Computed values

r2SCAN+rVV10 gives a single Ru adatom on monolayer h-BN under 1.5% of biaxial tension a shortest distance to an B atom at the most stable adsorption site of 2.29 Å, an adsorption height at the most stable site, measured from the clean surface's topmost atom of 1.76 Å, a Bader charge at the most stable site of 0.24 e and a size of the adatom's Hirshfeld spin moment at its lowest-energy binding site of 1.85 μB.
transition-state theory on r2SCAN+rVV10 predicts that the etch step NF3(g) → 2 F (each on 3 Ni) + NF (on 3 Ni) (NF3 breaking its N-F bond) on bare Ni(111) (0.83 nm² cell) (remark: not checked against measurements) has a base-10 logarithm of the forward rate per unoccupied site in s⁻¹, from the gas at 1 Torr, 600 °C of 4.2.
LAK on r2SCAN geometries gives an O atom (bonded to 2 In and 1 Ga; 3.28 Å from the defect) at an O vacancy with one H 3.0 Å away (charge -1; as H on metal; the missing O was bonded to 1 In, 1 Ga and 1 Zn; the metals nearest to the vacant site are Zn at 1.6 Å, In at 2.0 Å, Ga at 2.5 Å, Zn at 3.1 Å and Zn at 3.5 Å) in a-InGaZnO$_{4}$ (cooling rate 270 K/ps) (remark: such values missed their lab check; a learned potential made the glass; it may ionize in a larger cell; metals trap two of the electrons, and in HSE06 such forms are almost never as stable as charge +1; includes a lasting rearrangement of the glass) a ¹⁷O QCC (C_Q) of 3.88 MHz.
HSE06 on r2SCAN geometries gives an O atom (bonded to 2 Ga and 1 Zn; 3.00 Å from the defect) at an O vacancy (charge 0; the missing O was bonded to 2 Ga and 2 Zn; nearest metals Zn at 1.6 Å, Zn at 1.6 Å, Ga at 1.9 Å, Ga at 2.5 Å and Ga at 3.5 Å) in amorphous Ga-Zn-O with Ga:Zn = 2:1 (remark: such values missed their lab check; a learned potential made the glass) a ¹⁷O QCC (C_Q) of 5.23 MHz.
PBE0-D3(BJ)/SMD//B3LYP-D4 predicts that the aqueous oxidation of the Ge-Si bond of GeH2F-SiH3 (a cluster model of SiGe) by HO2⁻ (3 further explicit waters, etchant at 1 mol/L, multistep oxidation) (remark: this method missed its lab check; the vibrations don't confirm a saddle) has a Gibbs energy of the second transition state relative to the separated reactants (Si-O forms and Ge-O breaks, 25 °C) of 23.3 kJ/mol.
r²SCAN gives decohesion between adjacent (110) planes in beryllium selenide (BeSe) (F-43m) (remark: this method missed its lab check; leaves out plastic flow and lattice trapping) a Griffith fracture toughness K_Ic (min. over crack front orientations) of 0.389 MPa m^0.5 and a maximum Griffith mode-I fracture toughness over crack-front directions of 0.415 MPa m^0.5.
RPBE//rev-vdW-DF2 gives AlH(CH$_{3}$)_ad on the Al$_{3}$Sc(111) facet terminated by both Al and Sc and already bearing CH$_{3}$ at a surface density of 8.6 nm⁻² (in-plane cell area 1.16 nm²) (remark: the same calculation in rev-vdW-DF2 missed its lab check on clean surfaces; the layer rearranges into a higher form than its reference, and a lower one may exist) a formation energy using bulk aluminum and the gas-phase CH$_{4}$ molecule as references of 1.93 eV.
HSE06 on r2SCAN geometries predicts that cadmium(II) selenide (CdSe) (P6$_{3}$mc) (wurtzite phase, under uniaxial tensile stress in the [2-1-10] direction) (remark: on a coarse k-mesh that may miss the band edges) has an E$_{g}$ at the highest stress reached with r2SCAN of 1.30 eV.
r²SCAN predicts that a free-standing (100) slab, 1.28 nm thick, of nickel monosilicide (NiSi) (Pnma) (20 atomic planes, both surfaces ending in Si 0.87 Å above the adjacent Ni plane as cut, ordered N overlayer adsorbed on the upper surface at 5.4 atoms nm⁻², current in the [010] direction at 300 K, from atomic-sphere projections) (remark: partly reconstructed from the ideal cut; magnetic here, unlike the bulk, perhaps spuriously; functionals differ widely on its moments) has a ballistic conductance fraction on the N adatoms of 3.7 %, a ballistic conductance projected onto layer 1 from the top (Si), normalised to the total of 0.7 %, a ballistic conductance projected onto layer 2 from the top (Ni), normalised to the total of 13.7 %, a ballistic conductance projected onto layer 3 from the top (Ni), normalised to the total of 11.6 %, a ballistic conductance projected onto layer 4 from the top (Si), normalised to the total of 1.8 % and a ballistic conductance projected onto layer 5 from the top (Si), normalised to the total of 1.9 %.
r2SCAN-D4//ωB97X-D3(BJ) predicts that the gas-phase dissociative electron attachment e⁻ + Co(acac)(C4H6) → Co(C4H6)⁻ + acac (acac: acetylacetonato, ligand: butadiene) (remark: not checked against measurements; a ground state's spin is unsure) has a thermodynamic threshold energy at 0 K of 4.03 eV.
PBEsol ΔSCF on r2SCAN+rVV10 geometries gives a surface Si atom (bonded to Si and 4 Ti, and to Zr of the adsorbate; level with the adsorbate-free surface's top heavy atom; one of 2 alike) beside reacted ZrCp(NMe2)3 (split into C9H17N2Zr (on Si and Ti) and C2H6N (on Ti)) on bare TiSi$_{2}$ (001) substrate (C54 phase) (coverage 0.64 × 10¹⁴ cm⁻²) (remark: its lab check passed, but had no case like this; the thin slab distorts; the surface is metastable, as it has a lower form; other products may be lower) a Si 2p3/2 BE (vs. E$_{F}$, one-point calibration to experiment) of 99.22 eV and a ΔBE(Si 2p3/2) vs. the substrate peak of 0.06 eV.
r2SCAN+rVV10 gives the reaction Ta-N-H* + AlCl3 → Ta-N-AlCl2* + HCl (next cycle's ligand exchange; following N-H* + TaCl5 → N-TaCl4* + HCl and then N-TaCl4* + NH3 → N-TaCl3(NH2)* + HCl and then N-TaCl3(NH2)* + NH3 → N-TaCl2(NH2)2* + HCl and then N-TaCl2(NH2)2* + NH3 → N-TaCl(NH2)3* + HCl and then N-TaCl(NH2)3* + NH3 → N-Ta(NH2)4* + HCl; the grafted Ta is bonded to one NH of the surface) on β-Si$_{3}$N$_{4}$(0001) terminated with 6.0 NH$_{2}$ and 6.0 NH groups per nm² (in-plane supercell area of 1.50 nm²) a reaction-induced change in the cell's outward surface dipole, with any gaseous byproduct removed, relative to the surface before the step of -0.47 e Å.
optB88-vdW//rev-vdW-DF2 predicts that CH$_{3}$N(CH$_{2}$)CH$_{2}$CH$_{2}$N(CH$_{3}$)CH$_{3}$ on the Al/Co-terminated (110) surface of CoAl at an initial I coverage of 2.2 atoms nm⁻² (in-plane cell area 0.91 nm²) (remark: the same calculation in rev-vdW-DF2 missed its lab check on clean surfaces) has an E$_{form}$ (ref. CH$_{4}$(g), NH$_{3}$(g), H$_{2}$(g)) of 4.61 eV and an E$_{ads}$ − E$_{ads}$(clean surface), positive if weaker of -0.10 eV.
rev-vdW-DF2//r2SCAN+rVV10 predicts that Si$_{2}$H$_{6}$ adsorbed on Ge(100)-(2×1) with one OH and one H per dimer, all OH on the same side of the row (coverage 0.78 per nm², reacted: split into SiOH3 (with OH from the surface, on Ge) and SiH4 (unbound), 1 Si-H and 1 Si-Si bonds opened and 1 Si-H bond formed) (remark: not checked against measurements; other products may be lower) has an energy change on reactive adsorption of the gas-phase molecule (negative if exothermic) of -1.37 eV.
DLPNO-CCSD(T)/CBS//B3LYP-D4 plus ωB97M-V/SMD solvation predicts that the aqueous cleavage of the Si-H bond of SiF3-H by NH2O⁻ (3 further explicit waters, etchant at 1 mol/L, associative path) (remark: this method missed its lab check; no saddle was found, so a constrained structure stands in for it) has a first transition-state free energy referenced to the reactants at infinite separation (silicon–oxygen bond formation, 25 °C) of 39.0 kJ/mol.
DD-r2SCAN gives an Au dopant on an Al site (Au$_{Al}$) in wurtzite aluminium nitride (P6$_{3}$mc) (total magnetic moment 2 μB for q = +2 and 3 μB for q = +1) a (+2/+1) charge transition level above the VBM of 0.35 eV and a (+2/+1) charge transition level below the CBM of 6.30 eV.
PBE0-D3(BJ) on r2SCAN+rVV10 geometries gives the reaction Si-O + CH3OH → Si-OCH3 + H-O of one molecule with one Si-O bond in carbon-doped oxide (SiCOH) with one CH3 per Si (amorphous Si$_{22}$C$_{22}$O$_{33}$H$_{66}$ model) (3 typical bonds, averaged) (remark: the same calculation in r2SCAN+rVV10 missed its lab check on reaction energies; the glass is a bond-switching model) a ΔE$_{rxn}$ (vs. free molecule + empty glass, negative = favourable) of 0.24 eV.
r2SCAN+rVV10 gives a shorted capacitor of wurtzite AlN (0001) between RhAl(110) electrodes (8 cation planes thick, CsCl-type RhAl strained to fit the film, abrupt single-domain model, polarized from bottom to top, with one N moved from the film's outermost layer into the electrode at the top interface, one per 83 Å², neutral cell, planes counted from the interface that the polarization points away from) (remark: not checked against measurements; the electrode is strained by up to 6.4%) an average cation Bader charge in cation layer 1 of 2.39 e, an average cation Bader charge in cation layer 2 of 2.40 e, an average cation Bader charge in cation layer 3 of 2.40 e, an average cation Bader charge in cation layer 4 of 2.40 e, an average cation Bader charge in cation layer 5 of 2.40 e and an average cation Bader charge in cation layer 6 of 2.40 e.
rev-vdW-DF2//r2SCAN+rVV10 predicts that the reaction C2H5* → H* + C2H4(g) (β-hydride elimination; the group's β H atom goes to the In atom that bore the alkyl) at two neighbouring top atoms (In-C2H5 and In-H) on otherwise H-covered InN(0001) (H on three top atoms in four, 1.30 nm² cell) (remark: not checked against measurements) has a reaction energy to the separated products of 1.39 eV, a reaction energy to the adsorbed products, before desorption of 0.69 eV and an E$_{des}$ of the gaseous product of 0.70 eV.
r2SCAN ΔSCF on r2SCAN+rVV10 geometries predicts that an N atom (in C9H17N2Zr; bonded to 2 C and Zr; one of 2 alike) of reacted ZrCp(NMe2)3 (split into C9H17FN2Zr (with F from the slab, on F) and C2H6N (on Si)) on Si(100)-(2×1) with two F atoms per dimer, one at each end (coverage 0.85 × 10¹⁴ cm⁻²) (remark: not checked against measurements; other products may be lower) has a core-electron binding-energy shift, N 1s, relative to N bonded to 2 C and Zr in ZrCp(NMe2)3 gas, averaged over 3 such sites of 0.40 eV, an initial-state part of the N 1s shift (relative to N bonded to 2 C and Zr in gaseous ZrCp(NMe2)3, a mean over 3 such atoms) of 1.30 eV and a final-state (screening) part of the N 1s shift (relative to N bonded to 2 C and Zr in gaseous ZrCp(NMe2)3, a mean over 3 such atoms) of -0.90 eV.
r2SCAN on HSE06 geometries predicts that S on O's site next to Ta on Hf's site in monoclinic HfO2 (P21/c) (charge -1, spin 1, on the O site with 3 Hf at a mean 2.08 Å, about C1 symmetry) has a total spin population on the Hf atoms of 0.26 electrons, a total spin population on the O atoms of 0.50 electrons, a total spin population on the S atoms of 0.06 electrons and a total spin population on the Ta atoms of 1.19 electrons.
r2SCAN on HSE06 geometries gives the Cd-C pair (Cd$_{In}$–C$_{P}$) in zinc-blende indium monophosphide (charge -1, spin 1/2, about C3v symmetry, nucleus: C with 3 In at 2.23 Å, part of the defect and with the most spin) a N↑ − N↓ in the atom's Voronoi cell of 0.667 electrons.
GGA-PBEsol gives wz-AlN containing substitutional C and O at anion-site fractions of 4.17% and 4.17%, respectively (homogeneous ferroelectric switching via the layered hexagonal (h-BN-like) state, Al$_{48}$C$_{2}$N$_{44}$O$_{2}$ supercell, zero external stress) (remark: the same calculation in r2SCAN+rVV10 missed its lab check; real films switch at far lower fields) a theoretical intrinsic coercivity from the steepest slope of the polarization-reversal path, forward of 23.9 MV/cm and an intrinsic switching field from the maximum slope of the energy path, backward of 23.9 MV/cm.
harmonic transition-state theory on r2SCAN+rVV10//rev-vdW-DF2 predicts that the reaction Ru(PhEt)* + O* → Ru(cyclo[C(CHCH3)CHCHCHCHCH])* + OH* on Ru(0001) (PhEt: ethylbenzene) (remark: the same calculation in rev-vdW-DF2 missed its lab check on barriers; an adsorbate's ring lies on the surface, and has nearly left its metal; the barrier may be too low, as DFT didn't follow the whole path) has a log10 of the site-normalized backward rate constant in s⁻¹ at unit coverages, 300 °C of 0.6.